First-principles data

Ir [Fm-3m], free-standing 0.67 nm thick (111) film, 3 atomic layers, with 7.8 H atoms/nm² adsorbed in an ordered layer on the top face, 300 K, current along [10-1] / RPBE on rescaled r2SCAN geometries (remark: not checked against measurements) / G_ball/W (ΔEF = -0.2 eV) 13.9 G₀/nm / G_ball/W (ΔEF = -0.1 eV) 13.5 G₀/nm / G_ball/W (ΔEF = +0.1 eV) 13.1 G₀/nm / G_ball/W (ΔEF = +0.2 eV) 13.5 G₀/nm
niobium arsenide NbAs [I41md], suspended (001)-oriented film, 1.18 nm in thickness,, 8 atomic layers, unlike faces with the top one Nb-terminated, with 8.3 O atoms/nm² adsorbed in an ordered layer on the top face, 300 K, current along the more conductive in-plane <100> axis / DFT-r2SCAN (remark: not checked against measurements) / Sharvin conductance per unit width 4.64 G₀/nm / ballistic conductance per unit cross-sectional area 0.305 ×10¹⁵ S/m² / (G_bal/A)/(G_bal/A)_bulk 6.05 / relative conductivity σ/σ_bulk (constant-τ approximation, same τ for both) 5.53
Al [Fm-3m], suspended (111)-oriented film, 0.46 nm in thickness,, 2 atomic layers, 300 K, current along [1-21] / PBEsol on rescaled r2SCAN geometries (remark: not checked against measurements) / Sharvin conductance per unit width 10.9 G₀/nm / ballistic conductance per unit cross-sectional area 1.82 ×10¹⁵ S/m² / (G_bal/A)/(G_bal/A)_bulk 1.21 / relative conductivity σ/σ_bulk (constant-τ approximation, same τ for both) 1.09
intermetallic NiAl [Pm-3m], suspended (100)-oriented film, 1.29 nm in thickness,, 9 atomic layers, both faces Al-terminated, with 6.1 Cl atoms/nm² adsorbed in an ordered layer on the top face, 300 K, current along [010] / PBEsol on rescaled r2SCAN geometries (remark: not checked against measurements) / G_ball/W (ΔEF = -0.2 eV) 15.1 G₀/nm / G_ball/W (ΔEF = -0.1 eV) 13.9 G₀/nm / G_ball/W (ΔEF = +0.1 eV) 15.2 G₀/nm / G_ball/W (ΔEF = +0.2 eV) 14.4 G₀/nm
Mo [Im-3m], free-standing 3 nm thick (111) film, 33 atomic layers, 300 K, current along [1-21] / PBEsol on rescaled r2SCAN geometries (remark: not checked against measurements) / G_ball/W (ΔEF = -0.2 eV) 21.7 G₀/nm / G_ball/W (ΔEF = -0.1 eV) 22.0 G₀/nm / G_ball/W (ΔEF = +0.1 eV) 20.2 G₀/nm / G_ball/W (ΔEF = +0.2 eV) 21.9 G₀/nm
nickel silicide NiSi [Pnma], suspended (100)-oriented film, 0.77 nm in thickness,, 12 atomic layers, both faces Si-terminated and cut 0.87 Å above the next Ni layer, with 5.4 F atoms/nm² adsorbed in an ordered layer on the top face, 300 K, current along [001] / PBEsol on rescaled r2SCAN geometries (remark: not checked against measurements) / G_ball/W (ΔEF = -0.2 eV) 4.51 G₀/nm / G_ball/W (ΔEF = -0.1 eV) 4.32 G₀/nm / G_ball/W (ΔEF = +0.1 eV) 4.58 G₀/nm / G_ball/W (ΔEF = +0.2 eV) 3.73 G₀/nm
intermetallic RhAl [Pm-3m], suspended (110)-oriented film, 0.63 nm in thickness,, 3 atomic layers, 300 K, current along [1-10] / PBEsol + non-self-consistent spin-orbit coupling on rescaled r2SCAN geometries (remark: not checked against measurements) / G_ball/W (ΔEF = -0.2 eV) 4.32 G₀/nm / G_ball/W (ΔEF = -0.1 eV) 4.74 G₀/nm / G_ball/W (ΔEF = +0.1 eV) 5.63 G₀/nm / G_ball/W (ΔEF = +0.2 eV) 6.62 G₀/nm
Rh [Fm-3m], suspended (100)-oriented film, 0.76 nm in thickness,, 4 atomic layers, 300 K, current along [001] / DFT-r2SCAN (remark: not checked against measurements; magnetic here, unlike the bulk, perhaps spuriously; functionals differ widely on its moments) / Sharvin conductance per unit width 17.4 G₀/nm / ballistic conductance per unit cross-sectional area 1.77 ×10¹⁵ S/m² / (G_bal/A)/(G_bal/A)_bulk 0.746 / relative conductivity σ/σ_bulk (constant-τ approximation, same τ for both) 0.564 / percentage of ballistic conductance carried by majority-spin electrons 39 %
Au [Fm-3m], free-standing 3.06 nm thick (110) film, 21 atomic layers, 300 K, current along [1-10] / DFT-r2SCAN (remark: not checked against measurements) / Sharvin conductance per unit width 36.2 G₀/nm / ballistic conductance per unit cross-sectional area 0.915 ×10¹⁵ S/m² / (G_bal/A)/(G_bal/A)_bulk 1.01 / relative conductivity σ/σ_bulk (constant-τ approximation, same τ for both) 0.968
intermetallic CuAl2 [I4/mcm], suspended (110)-oriented film, 0.99 nm in thickness,, 9 atomic layers, both faces Al-terminated and cut 1.35 Å above the next Al layer, with 4.9 F atoms/nm² adsorbed in an ordered layer on the top face, 300 K, current along [001] / RPBE on rescaled r2SCAN geometries (remark: not checked against measurements) / G_ball/W (ΔEF = -0.2 eV) 6.71 G₀/nm / G_ball/W (ΔEF = -0.1 eV) 7.37 G₀/nm / G_ball/W (ΔEF = +0.1 eV) 6.49 G₀/nm / G_ball/W (ΔEF = +0.2 eV) 6.28 G₀/nm
cobalt silicide CoSi [P213], suspended (100)-oriented film, 1.31 nm in thickness,, 24 atomic layers, both faces Co/Si-terminated and cut 0.87 Å above the next Co/Si layer, 300 K, current along the less conductive in-plane <100> axis / PBEsol on rescaled r2SCAN geometries (remark: not checked against measurements; functionals differ widely on its moments) / Sharvin conductance per unit width 4.10 G₀/nm / ballistic conductance per unit cross-sectional area 0.241 ×10¹⁵ S/m² / (G_bal/A)/(G_bal/A)_bulk 3.19 / relative conductivity σ/σ_bulk (constant-τ approximation, same τ for both) 2.80
Ta [Im-3m], suspended (100)-oriented film, 0.5 nm in thickness,, 3 atomic layers, 300 K, current along [011] / RPBE on rescaled r2SCAN geometries (remark: not checked against measurements) / Sharvin conductance per unit width 6.91 G₀/nm / ballistic conductance per unit cross-sectional area 1.07 ×10¹⁵ S/m² / (G_bal/A)/(G_bal/A)_bulk 0.635 / relative conductivity σ/σ_bulk (constant-τ approximation, same τ for both) 0.582
Cu [Fm-3m], free-standing 2.27 nm thick (111) film, 11 atomic layers, 300 K, current along [1-21] / PBEsol on rescaled r2SCAN geometries (remark: not checked against measurements) / G_ball/W (ΔEF = -0.2 eV) 31.7 G₀/nm / G_ball/W (ΔEF = -0.1 eV) 32.0 G₀/nm / G_ball/W (ΔEF = +0.1 eV) 32.6 G₀/nm / G_ball/W (ΔEF = +0.2 eV) 32.5 G₀/nm
molybdenum silicide MoSi2 [I4/mmm], suspended (001)-oriented film, 0.78 nm in thickness,, 6 atomic layers, both faces Si-terminated and cut 1.29 Å above the next Mo layer, with 9.7 Cl atoms/nm² adsorbed in an ordered layer on the top face, 300 K, current along [010] / PBEsol on rescaled r2SCAN geometries (remark: not checked against measurements; the adsorbed atoms are so close that they probably repel and overlap) / G_ball/W (ΔEF = -0.2 eV) 5.37 G₀/nm / G_ball/W (ΔEF = -0.1 eV) 5.10 G₀/nm / G_ball/W (ΔEF = +0.1 eV) 7.92 G₀/nm / G_ball/W (ΔEF = +0.2 eV) 5.61 G₀/nm
intermetallic RuAl [Pm-3m], suspended (111)-oriented film, 0.78 nm in thickness,, 9 atomic layers, both faces Al-terminated, with 6.5 N atoms/nm² adsorbed in an ordered layer on the top face, 300 K, current along [10-1] / PBEsol on rescaled r2SCAN geometries (remark: not checked against measurements) / G_ball/W (ΔEF = -0.2 eV) 5.99 G₀/nm / G_ball/W (ΔEF = -0.1 eV) 5.28 G₀/nm / G_ball/W (ΔEF = +0.1 eV) 4.31 G₀/nm / G_ball/W (ΔEF = +0.2 eV) 4.83 G₀/nm
Al3Sc [Pm-3m], free-standing 0.61 nm thick (100) film, 3 atomic layers, both faces Al-terminated, with 6 Cl atoms/nm² adsorbed in an ordered layer on the top face, 300 K, current along [011] / RPBE on rescaled r2SCAN geometries (remark: not checked against measurements) / G_ball/W (ΔEF = -0.2 eV) 4.72 G₀/nm / G_ball/W (ΔEF = -0.1 eV) 4.75 G₀/nm / G_ball/W (ΔEF = +0.1 eV) 4.50 G₀/nm / G_ball/W (ΔEF = +0.2 eV) 4.36 G₀/nm
tungsten silicide WSi2 [I4/mmm], suspended (110)-oriented film, 0.68 nm in thickness,, 3 atomic layers, with 5.6 H atoms/nm² adsorbed in an ordered layer on the top face, 300 K, current along [1-1-1] / PBEsol on rescaled r2SCAN geometries (remark: not checked against measurements) / Sharvin conductance per unit width 5.92 G₀/nm / ballistic conductance per unit cross-sectional area 0.674 ×10¹⁵ S/m² / (G_bal/A)/(G_bal/A)_bulk 4.02 / relative conductivity σ/σ_bulk (constant-τ approximation, same τ for both) 1.83 / G_bal/G_bal,clean along the same crystal direction 0.802
CoAl [Pm-3m], free-standing 1.8 nm thick (110) film, 9 atomic layers, 300 K, current along [001] / DFT-PBEsol (remark: not checked against measurements) / Sharvin conductance per unit width 12.9 G₀/nm / ballistic conductance per unit cross-sectional area 0.556 ×10¹⁵ S/m² / (G_bal/A)/(G_bal/A)_bulk 1.14 / relative conductivity σ/σ_bulk (constant-τ approximation, same τ for both) 0.868
Ru [P63/mmc], suspended (0001)-oriented film, 1.07 nm in thickness,, 5 atomic layers, with 7.9 F atoms/nm² adsorbed in an ordered layer on the top face, 300 K, current along [11-20] / RPBE on rescaled r2SCAN geometries (remark: not checked against measurements) / G_ball/W (ΔEF = -0.2 eV) 16.8 G₀/nm / G_ball/W (ΔEF = -0.1 eV) 18.8 G₀/nm / G_ball/W (ΔEF = +0.1 eV) 20.2 G₀/nm / G_ball/W (ΔEF = +0.2 eV) 20.1 G₀/nm
intermetallic PtAl [P213], suspended (100)-oriented film, 0.24 nm in thickness,, 2 atomic layers, both faces Al/Pt-terminated and cut 0.92 Å above the next Al/Pt layer, 300 K, current along the more conductive in-plane <100> axis / RPBE on rescaled r2SCAN geometries (remark: not checked against measurements) / G_ball/W (ΔEF = -0.2 eV) 3.96 G₀/nm / G_ball/W (ΔEF = -0.1 eV) 4.09 G₀/nm / G_ball/W (ΔEF = +0.1 eV) 3.53 G₀/nm / G_ball/W (ΔEF = +0.2 eV) 3.36 G₀/nm
intermetallic IrAl [Pm-3m], suspended (110)-oriented film, 1.06 nm in thickness,, 5 atomic layers, with 7.9 Cl atoms/nm² adsorbed in an ordered layer on the top face, 300 K, current along [1-10] / PBEsol + non-self-consistent spin-orbit coupling on rescaled r2SCAN geometries (remark: not checked against measurements; the adsorbed atoms are so close that they probably repel and overlap) / Sharvin conductance per unit width 4.75 G₀/nm / ballistic conductance per unit cross-sectional area 0.348 ×10¹⁵ S/m² / (G_bal/A)/(G_bal/A)_bulk 1.14 / relative conductivity σ/σ_bulk (constant-τ approximation, same τ for both) 0.756 / G_bal/G_bal,clean along the same crystal direction 0.914
cobalt silicide CoSi2 [Fm-3m], suspended (111)-oriented film, 3.07 nm in thickness,, 30 atomic layers, both faces Si-terminated and cut 0.77 Å above the next Co layer, with 8.2 H atoms/nm² adsorbed in an ordered layer on the top face, 300 K, current along [10-1] / DFT-r2SCAN (remark: not checked against measurements) / Sharvin conductance per unit width 27.4 G₀/nm / ballistic conductance per unit cross-sectional area 0.693 ×10¹⁵ S/m² / (G_bal/A)/(G_bal/A)_bulk 0.868 / relative conductivity σ/σ_bulk (constant-τ approximation, same τ for both) 0.726 / G_bal/G_bal,clean along the same crystal direction 0.916
Pd2Si [P-62m], free-standing 0.55 nm thick (0001) film, 3 atomic layers, both faces Pd/Si-terminated and cut 1.75 Å above the next Pd/Si layer, 300 K, current along [11-20] / PBEsol on rescaled r2SCAN geometries (remark: not checked against measurements) / G_ball/W (ΔEF = -0.2 eV) 2.66 G₀/nm / G_ball/W (ΔEF = -0.1 eV) 3.43 G₀/nm / G_ball/W (ΔEF = +0.1 eV) 6.96 G₀/nm / G_ball/W (ΔEF = +0.2 eV) 6.63 G₀/nm
molybdenum phosphide MoP [P-6m2], suspended (0001)-oriented film, 1.75 nm in thickness,, 11 atomic layers, both faces Mo-terminated, 300 K, current along [1-100] / PBEsol on rescaled r2SCAN geometries (remark: not checked against measurements) / Sharvin conductance per unit width 14.2 G₀/nm / ballistic conductance per unit cross-sectional area 0.633 ×10¹⁵ S/m² / (G_bal/A)/(G_bal/A)_bulk 1.02 / relative conductivity σ/σ_bulk (constant-τ approximation, same τ for both) 0.632